Simulation summary

## Ag1 In4 (I4/mmm), (1 1 0) surface plane, t_film = 9.3 Å
SCAN+rVV10 results
vacuum work function: 4.14 eV

## Al4 Nb1 Ni2 Ta1 (Cm), (0 1 0) surface plane, t_film = 9.4 Å
hybrid DFT (HSE06) results
vacuum work function: 4.24 eV